DFT results

Formula; Case; Method; θ_max(Cl–V–N) [degrees]
gaseous VCl3(NMe2)⁺; singlet, cation of: trichloro(dimethylamido)vanadium; ωB97X-D3(BJ); 110